DFT results

We ran DFT-r2SCAN on a neutral germanium vacancy in CoMgGeO4 (Imma) (28-atom host supercell, chemical potentials taken from the elemental phases) (remark: doubtful: it includes the strain energy of another functional's geometry) and found that its E_f is 5.5 eV.
We ran DFT-PBEsol on MoTaW12 (P-1) and found that its compression modulus is 313 GPa.